Mo1 Nb6 Ru1 (space group No. 139) by PBEsol => volume 17 Å³ per atom
HfZrMoSi2 (space group Cmmm) by HSE06 => volume 17 Å³ per atom
Mo2 S1 Te3, substitutional Se impurity at the Te site (SeTe) (site 2 of 3) in a sheet, 1 in 18 by SOGGA (remark: doubtful) => EA 4.2 eV
C2 Si3 Sn1 (space group No. 156), substitutional O impurity at the C site (OC) (site 2 of 4), 1 in 12 by r²SCAN => lattice parameter a 3.489 Å, lattice parameter c 17.34 Å, average bond length at the dopant site (4 nearest neighbors) 2.254 Å, change in cell volume per atom 0.479 %
Ga1 Pt4 Sc5 (space group No. 123), (110)-oriented surface, 9.3 Å film by PET-MAD-S 1.6 (machine-learned potential) => γ_surf 1.2 J m-2
Co1 Sc3 Zn2 (space group No. 123), (110)-oriented surface, 9.0 Å film by HISS (remark: doubtful) => WF 3.8 eV
Cu2 Te1 Y2 (space group No. 187), substitutional Co impurity at the Cu site (CoCu) (site 2 of 2), 1 in 12 by r²SCAN => DOS within ~0.4 eV of E_F 0.619 states/eV per atom
Co1 P1 Pd1 (space group No. 129), substitutional Mn impurity at the Co site (MnCo), 1 in 8 by HSE06 => DOS within ~0.4 eV of E_F 0.231 states/eV per atom
Ca3STe2 (space group P63/mmc), neutral S vacancy, 36-atom cell, from the pure elements by HSE06 => defect formation energy 5.0 eV
Hf5SnSb2 (space group C2/c), In substituting for Sn, 1 in 4 by r2SCAN+D3(BJ)-ATM => substitution energy 0.1 eV
Bi1 In1 O1 Sc4 (space group No. 11), neutral missing Sc atom (VSc) (site 3 of 3), 28-atom cell, from the pure elements by r²SCAN => defect formation energy 0.8 eV
Al6P2As3Sb (space group Pmm2) by HSEsol => calculated widest gap in the density of states around E_F 1.425 eV, calculated HOMO-LUMO energy gap ΔE_HL 1.425 eV